Pd_2 adsorbed on pristine β-Mo₂N(001), most stable horizontal arrangement | PBEsol | minimum intra-cluster Pd-Pd bond length 2.88 Å | shortest distance to a surface N atom 2.15 Å | net Bader charge of the cluster -0.72 e | cluster-projected net spin moment, Hirshfeld scheme 0.0 μB | cluster adhesion energy referenced to the unrelaxed gas-phase cluster in its supported shape (positive means bound) 6.96 eV